Crystal; Space group; Functional; Remark; Mixing energy relative to WMoGe2Si2 and NbMoGe2Si2 in the Cm structure [meV per atom]
Mo2WNbGe4Si4; P1; revTPSS; doubtful: it includes the strain energy of another functional's geometry; 0.246